Calculated properties

When MnCoNi₃Be₂Si (#129) is calculated with r2SCAN, the K_0 is 191 GPa.